Calculated properties

Formula & Case & Method & Remark & Minimum Ge–Ge bond length [Å] & Longest Ge-Ge bond distance [Å] & Ge(surface)-N(adsorbate) bond distance [Å] \\
\hline
p(2×2) asymmetric-dimer reconstruction of clean Ge(100) & surface Ge atom (bonded to 2 Ge, and to N of the adsorbate; 0.7 Å below the adsorbate-free surface's top heavy atom) beside reacted NH (inserted into a surface Ge-Ge bond), θ = 0.78 nm⁻² & r2SCAN+rVV10 & other products may be lower & 2.43 & 2.44 & 1.81 \\